unsupported 6-cation-layer slab model of the rutile (P42/mnm) TiO₂ (101) surface, bare surfaces by one-shot HSE06 on r2SCAN+rVV10 orbitals and geometries (remark: not checked against measurements; these methods wrongly put other TiO2 phases below rutile) -> energy above the bulk P42/mnm rutile phase 287.0 meV per cation